## Mg₃RhGa₂ in #71
r²SCAN results
formation energy from the elements: -0.36 eV/atom